r2SCAN with a full core hole gives an O atom (neighbours In at 2.05 Å (which has 6 O), In at 2.06 Å (6 O), In at 2.34 Å (6 O)) in a-InGaZnO4 (cooling rate 3 K/ps) (defect-free, quenched sample 4, 1 eV broadening, energy scale calibrated to ZnO's measured peak) (remark: not checked against measurements; a learned potential made the glass) a peak cross-section of the O K-edge absorption (1st of 3 peaks) of 1.08 Mb, a peak cross-section of the O K-edge absorption (2nd of 3 peaks) of 0.75 Mb and a peak cross-section of the O K-edge absorption (3rd of 3 peaks) of 0.42 Mb.